Computed values

* centrosymmetric orthorhombic HfO2 (space group Pbcn) with 3.12% of the cations replaced by Si and 1.56% of the O sites left vacant without charge compensation, relaxed lattice parameters and positions (zero stress), one Hf31SiO63 SQS, no configurational averaging: HSE06 on r2SCAN+rVV10 geometries (remark: not checked against measurements) highest occupied level relative to that of the polar Pca2_1 phase, aligned at the anions -1.12 eV, ΔE_C relative to the polar Pca21 phase (aligned at the anions) -0.24 eV
* gaseous CHCOH: PBE0-D3(BJ) μ 1.67 D, HOMO level -7.32 eV, theoretical ε_LUMO − ε_HOMO 6.82 eV, vibrational energy at 0 K 84.2 kJ mol⁻¹, standard molar entropy at 298 K 247 J/(mol K)
* gas-phase reaction Ti(nPr)Cl3 → TiHCl3 + propene: r2SCAN-D4//PBE0-D3(BJ) (remark: not checked against measurements) enthalpy change of the reaction at 298 K 146.4 kJ mol⁻¹
* diamond cubic Si (Fd-3m), interstitial F next to interstitial F, charge 0, C2h symmetry, local vibrational mode: the 2nd highest of 2 found about its light atoms, shared by the defect's F and F: HSE06 at r2SCAN's lattice (remark: further local modes may be missing) vibrational wavenumber in the harmonic approximation using a cell with 64 sites and a single k point 576 cm-1
* a single Ru adatom at a B step (with a triangular microfacet) of Ir(111): transition-state theory on RPBE with r2SCAN+rVV10's prefactor (remark: the same calculation in r2SCAN+rVV10 missed its lab check on barriers; functionals disagree on its spin; the prefactor is assumed, and may be tenfold off) Γ_ex per path for step descent at 25 °C 28000 s⁻¹, Γ_ex per path for step descent at 100 °C 1.1e+06 s⁻¹, Γ_ex per path for step descent at 250 °C 6.9e+07 s⁻¹, Γ_ex per path for step descent at 400 °C 7e+08 s⁻¹
* ZrO2 in the P21/c phase with Si/(total cations) = 12.5% and the dopants filling adjacent cation sheets one at a time perpendicular to the polar cell's a axis, variable-cell relaxation to zero stress, Zr28Si4O64 supercell: DFT-PBEsol (remark: not checked against measurements) shortest lattice parameter of the pseudocubic cell 5.100 Å, median of the three pseudocubic lattice parameters 5.136 Å, longest edge of the pseudocubic cell 5.300 Å
* hydrogen-terminated InN(0001) surface, reaction H(g) + H* → H2(g) (abstraction by a radical) at a surface In atom, three-quarters of the surface atoms H-terminated, A = 1.30 nm² per cell: rev-vdW-DF2//r2SCAN+rVV10 (remark: not checked against measurements) reaction energy ΔE, separated reactants → separated products -2.36 eV, E(adsorbed products) − E(separated reactants), before desorption -2.47 eV, desorption energy of the gaseous product 0.11 eV
* the reaction cyclo[C(CH2CH3)CHCH(O)CHCH]* → cyclo[C(CHCH3)CHCH(O)CHCH]* + H* on Ru(10-11): optB88-vdW//rev-vdW-DF2 (remark: the same calculation in rev-vdW-DF2 missed its lab check) energy barrier for the surface reaction from the adsorbed initial state 0.20 eV
* hexagonal intermetallic HfPtGa (#190), r2SCAN-relaxed structure: LAK + Boltzmann transport with a constant mean free path (remark: not checked against measurements) [ρ(B) − ρ(0)]/ρ(0) (orbital, B ⊥ J, mean of three axes, Bλ = 100 T nm) 1.9 %, [ρ(B) − ρ(0)]/ρ(0) (orbital, B ⊥ J, mean of three axes, Bλ = 1000 T nm) 62 %, longitudinal orbital magnetoresistance Δρ/ρ at Bℓ = 100 T nm, averaged over three axes 0.75 %, longitudinal orbital magnetoresistance Δρ/ρ at Bℓ = 1000 T nm, averaged over three axes 21 %
* bare Cu(111) surface, reaction [C5H7O2]* + Hf(NEtMe)4 → NEtMe* + [C5H7O2]Hf(NEtMe)3* (Hf(NEtMe)4 = tetrakis(ethylmethylamido)hafnium) at a full inhibitor layer of acetylacetone (enol) (bound by Hacac → C5H7O2* + ½ H2; 2.7 per nm²), less one molecule per cell,, A = 1.48 nm², P = 10 Pa: transition-state theory on rev-vdW-DF2//r2SCAN+rVV10 (remark: not checked against measurements; a product has no bond to the surface, and might desorb; from a constrained structure, not a true saddle; with estimated vibrations) log10 of the backward rate constant (s⁻¹) at 250 °C 2.3
* interfacial Mn in the Cu(111)/Si3N4(0001) coincidence interface (beta polymorph of Si3N4), most compressed Cu site, solute density 1/0.50 nm⁻², coincidence cell 9:1, twist 0°, ε(Si3N4) = -0.3%, -0.3%: DFT-r2SCAN (remark: not checked against measurements; an idealized interface, with no sites tried inside the Si3N4) solute binding energy relative to a substitutional site in bulk Cu, negative if bound 0.07 eV
* bare Mo(110) surface, reaction Mo(NMe2)4 → C8H23MoN4* + H* (by C-H scission; Mo(NMe2)4 = tetrakis(dimethylamido)molybdenum) at a full inhibitor layer of acetylacetone (enol) (bound by Hacac → C5H7O2* + ½ H2; 3.3 per nm²), less one molecule per cell,, A = 1.54 nm², P = 10 Pa: transition-state theory on r2SCAN+rVV10 (remark: not checked against measurements; an unconfirmed saddle; assumes that the H is carried off; with estimated vibrations) log10 of the site-normalized net reaction rate in s⁻¹ at 150 °C, with competing channels neglected -5.4, log10 of the site-normalized net reaction rate in s⁻¹ at 250 °C, with competing channels neglected -5.4, log10 of the site-normalized net reaction rate in s⁻¹ at 350 °C, with competing channels neglected -5.4
* O vacancy filled by one H in amorphous In-Ga-Zn oxide, In:Ga:Zn atomic ratio 2:3:1, site neighbors: 1 × In and 2 × Ga, 7-site mean, Fermi level: CBM, references: ½O2, ½H2: DFT-HSE06 (remark: a learned potential made the glass; not checked against measurements) ΔE_f (charge +1) 3.31 eV
* free-standing ZrO2 slab (parent phase: non-polar orthorhombic Pbcn, orientation: (100), cation layers: 6), hkl relative to a 5.0 Å × 5.6 Å × 5.2 Å cell, unpassivated: r2SCAN+rVV10 (remark: not checked against measurements; the Pbcn crystal isn't quite a minimum; it may have no barrier to the lower form; only metastable) cation layer 1 effective coordination number (layers numbered from the higher-vacuum-level side) 4.7, cation layer 2 effective coordination number (layers numbered from the higher-vacuum-level side) 5.7, cation layer 3 effective coordination number (layers numbered from the higher-vacuum-level side) 6.0, cation layer 4 effective coordination number (layers numbered from the higher-vacuum-level side) 6.0, cation layer 5 effective coordination number (layers numbered from the higher-vacuum-level side) 6.5, cation layer 6 effective coordination number (layers numbered from the higher-vacuum-level side) 4.8
* amorphous In-Ga-Zn oxide (In:Ga:Zn = 2:1:2), O atom (neighbours Ga at 1.79 Å (which has 4 O), Ga at 1.88 Å (3 O), Zn at 2.03 Å (6 O); 2.68 Å from the defect) at an O vacancy (charge 0; the missing O was bonded to 1 In and 2 Ga; nearest metals Ga at 1.2 Å, In at 1.9 Å, Ga at 2.1 Å, Ga at 3.3 Å and Zn at 3.4 Å), 1 eV broadening, energy scale calibrated to ZnO's measured peak: r2SCAN with half a core hole (remark: such values missed their lab check; a learned potential made the glass; it may ionize in a larger cell) oxygen K-edge photoabsorption onset (defined by σ reaching 0.25 Mb) 532.45 eV, spectral centroid E_c of the oxygen K-edge absorption in the range 528 to 548 eV 539.11 eV, 1st peak energy in O K-XANES (of 2 peaks) 535.2 eV, O K-edge NEXAFS peak energy (2nd peak out of 2) 542.7 eV
* amorphous SiCN:H with a hydrogen content of 21 at.% (simulation cell Si46N32C26H28), one H2 molecule, lowest-energy interstitial site of one cell, centre 2.42 Å from the nearest pristine host atom, shortest nonbonded contact H···H 2.38 Å, static configuration: r2SCAN+rVV10 (remark: the glass is a bond-switching model; for the intact gas, which may also react with the glass) highest harmonic frequency from the guest-only partial Hessian 4330 cm-1, rigid-host harmonic frequency ω of guest mode 2 (in descending order of frequency) 270 cm-1, 3rd highest harmonic frequency of the guest (host atoms fixed) 210 cm-1, harmonic vibrational frequency of the guest's 4th highest mode with the glass atoms frozen 150 cm-1, harmonic vibrational frequency of the guest's 5th highest mode with the glass atoms frozen 120 cm-1
* the reaction SiCH2CHCH2* → CH2CHCH2* + Si* on Co/Si-terminated CoSi(100): harmonic transition-state theory on rev-vdW-DF2 (remark: this method missed its lab check on barriers) log₁₀ of the forward rate constant k_f (s⁻¹) at 200 °C 3.8, log₁₀ of the forward rate constant k_f (s⁻¹) at 300 °C 5.3, log₁₀ of the forward rate constant k_f (s⁻¹) at 400 °C 6.3, log10 of the reverse rate constant in s⁻¹ at 300 °C, per site at unit coverages 5.4
* gas-phase reaction Al(CH3CH(CH2)CH3)Br2 → AlBr2 + CH3CH(CH2)CH3: ωB97M-V//PBE0-D3(BJ) (remark: not checked against measurements) molar reaction enthalpy at 298 K 335.3 kJ mol⁻¹
* cubic intermetallic Al3Zr (#221), vacant Al site (VAl): RPBE + dilute-defect thermodynamics with r2SCAN vibrations (remark: the same calculation in r2SCAN missed its lab check on diffusion in compounds) base-10 logarithm of the equilibrium number of defects per lattice site at 400 °C in the stoichiometric compound -4.4, log₁₀ of the thermal-equilibrium defect concentration per lattice site at 400 °C for an 0.2 at.% Al excess -5.1, log₁₀ of the thermal-equilibrium defect concentration per lattice site at 400 °C for an 0.2 at.% Zr excess -3.7
* amorphous InGaZnO_x (In/Ga/Zn molar ratio 1/1/2), Zn atom (bonded to 4 O and 1 H; to 5 O without the defect; 1.62 Å from the defect) at an O vacancy holding one H (charge -1; as H on metal; the missing O was bonded to 1 Ga and 2 Zn; nearest metals Zn at 1.6 Å, Zn at 1.9 Å, Ga at 2.0 Å, Zn at 2.9 Å and Ga at 3.3 Å): HSE06 on r2SCAN geometries (remark: such values missed their lab check; a learned potential made the glass; it may ionize in a larger cell; metals trap two of the electrons, and in HSE06 such forms are almost never as stable as charge +1) C_Q (e²qQ/h) of ⁶⁷Zn 13.8 MHz
* amorphous InGaZnO_x (In/Ga/Zn molar ratio 5/1/3), In atom (bonded to 5 O; to 4 O without the defect; 3.47 Å from the defect) at an O vacancy (charge +2; the missing O was bonded to 1 Ga and 2 Zn; nearest metals Zn at 2.4 Å, Ga at 2.5 Å, Zn at 2.7 Å, Zn at 3.0 Å and Zn at 3.4 Å): DFT-r2SCAN (remark: such values missed their lab check, which had only other elements; a learned potential made the glass; includes a lasting rearrangement of the glass; the sign means little, as η is near 1) nuclear quadrupole interaction constant C_Q(¹¹⁵In) -256 MHz, η (EFG) 0.94
* product adduct in the gas-phase ligand-exchange reaction of AlF3 with SiH2Cl2 to give AlClF2 and SiH2ClF, spin multiplicity 1: PBE0-D3(BJ)//ωB97X-D3(BJ) (remark: not checked against measurements) relative enthalpy at 298 K (vs. separated reactants) -84.8 kJ mol⁻¹
* gaseous WO(OH)2⁻, doublet, anion of: dihydroxooxotungsten: ωB97X-D3(BJ) Hirshfeld charge on W 0.09 e, Hirshfeld net atomic charge of the lone O substituent at the central W -0.47 e, Hirshfeld q(OH) per ligand -0.31 e, Hirshfeld atomic spin population of tungsten 0.93, Hirshfeld spin on the terminal O bound directly to the central W -0.02, Hirshfeld spin population ρ_s of each hydroxo group 0.05
* α-cristobalite SiO2(101) with 4.9 single silanols per nm², etch step (*O)3Si(NH2) + HCl(g) → (*O)3SiCl + NH3(g) (HCl replacing NH2), 1.63 nm² cell: r2SCAN+rVV10 Δμ per cell along the outward normal (final minus initial surface, any gaseous product removed) -0.20 e Å
* m-HfO2, F on the O site (FO), 3-fold Hf-coordinated O site, mean distance 2.08 Å, total magnetic moment 0 μB for q = +1 and 1 μB for q = 0: HISS (remark: such values missed their lab check) relaxation energy in charge state +1, from the equilibrium geometry of charge state 0 1.15 eV, Huang–Rhys factor S for relaxation in charge state +1 from the geometry of charge state 0 29, effective harmonic phonon energy of the q = +1 potential energy curve in the +1/0 configuration coordinate diagram 34 meV, effective harmonic phonon energy of the q = 0 potential energy curve in the +1/0 configuration coordinate diagram 31 meV
* interstitial hydrogen at the Σ3 (111)[1-10] symmetric tilt GB in RuAl (CsCl structure type), area per solute atom of 0.62 nm²: DFT-PBEsol (remark: not checked against measurements) segregation energy at the most stable site, relative to an interstitial site in bulk RuAl (negative = favourable) -0.06 eV
* the gas-phase dissociative ionization e⁻ + InH3(OH2) → InH3 + H2O⁺ + 2 e⁻: ωB97M-V//ωB97X-D3(BJ) (remark: not checked against measurements) thermochemical threshold at 0 K 12.91 eV
* stepped Si(001)-(2×1) with rebonded SB steps, Cl-terminated except at the reaction site, reaction CH3* + H* → CH4(g) (recombinative desorption) at two neighbouring rebonded atoms at a step's foot (Si-CH3 and Ge-H), A = 4.73 nm² per surface cell: HSE06-D3(BJ)//r2SCAN+rVV10 with a ωB97M-V cluster correction (remark: not checked against measurements) reaction energy to the adsorbed products, before desorption 1.82 eV
* rhombohedral zinc indium gallium oxide ZnInGaO4 (#160), F at an interstitial site (F_i): DD-RSH-CAM nearest-neighbor F-In distance (charge state +1) 2.12 Å, nearest-neighbor F-O distance (charge state 0) 2.06 Å, nearest-neighbor F-Ga distance (charge state -1) 1.93 Å
* the Si vacancy on Sc/Si-terminated CrB-type ScSi(001), ideal cut: r2SCAN + transition-state theory with r2SCAN vibrations (remark: this method missed its lab check on pure metals' adatoms; may include the magnetism of the slab's underside; uses lower magnetic states in which it wasn't relaxed) lg D_defect (D in cm²/s, 300 °C, ⊥ [100]) -19.9, log10 surface mass diffusivity δD [cm³/s], stoichiometric crystal, across [100], 100 °C -48.8, log10 surface mass diffusivity δD [cm³/s], stoichiometric crystal, across [100], 300 °C -35.0, log10 surface mass diffusivity δD [cm³/s], stoichiometric crystal, across [100], 400 °C -31.2
* Ta_n cluster (n = 2) adsorbed on a 1T-phase PtSe2 monolayer, most stable isomer identified, with any surface reaction: r2SCAN+rVV10 (remark: an atom lies within the surface; it reacts with the surface, and a lower structure may well be missing) shortest Ta-Ta bond length in the cluster 2.77 Å, minimum distance to surface Se atoms 2.42 Å, cluster net charge from Bader analysis 3.33 e, cluster net spin magnetic moment from Hirshfeld analysis 0.0 Bohr magnetons, E_adh (vs. isolated cluster at its as-adsorbed geometry, positive if bound) 13.46 eV
* silylation channel of the gas-phase MoO2F2 + SiH2Cl2 reaction leading to MoO2(SiHCl2)F + HF: ωB97X-D3(BJ) (remark: a species has a lower, rearranged form) length of the new molybdenum–silicon bond in the first reaction product 2.54 Å, Mayer bond order of the new Mo-Si bond in the first product 0.90, Hirshfeld charge of Mo in the first product 0.87 e